DFT results

Q: What does r2SCAN+rVV10 give for Sn4Se3S (Pm)?
A: The shear modulus μ is 20 GPa and the Young's modulus of elasticity is 50 GPa.

Q: What does r2SCAN give for Al2 N1 Sc6 (Fm-3m, no. 225)?
A: The shear modulus μ is 54 GPa and the Young's modulus of elasticity is 134 GPa.